First-principles data

ordered AlAs$_{0.5}$P$_{0.5}$ (space group P2$_{1}$/m) / DFT (PBE) / empirically predicted hardness H$_{V}$ 5.871 GPa / longitudinal wave velocity of the polycrystalline aggregate 6.404 km s⁻¹ / isotropic aggregate V$_{S}$ 3.668 km s⁻¹ / θ$_{D}$ from elastic constants 426.9 K
In3AlGa2N6 (space group P31m) / DFT (PBEsol) / empirically predicted hardness H$_{V}$ 10.95 GPa / longitudinal wave velocity of the polycrystalline aggregate 6.381 km s⁻¹ / isotropic aggregate V$_{S}$ 3.413 km s⁻¹ / θ$_{D}$ from elastic constants 479.9 K
ordered AlAs$_{0.25}$P$_{0.75}$ (space group P-43m) / LAK / empirically predicted hardness H$_{V}$ 8.167 GPa / longitudinal wave velocity of the polycrystalline aggregate 7.693 km s⁻¹ / isotropic aggregate V$_{S}$ 4.499 km s⁻¹ / θ$_{D}$ from elastic constants 534.8 K
Ge$_{7}$C (space group P-43m) / DFT (PBE) / empirically predicted hardness H$_{V}$ 7.114 GPa / longitudinal wave velocity of the polycrystalline aggregate 5.107 km s⁻¹ / isotropic aggregate V$_{S}$ 2.999 km s⁻¹ / θ$_{D}$ from elastic constants 360.9 K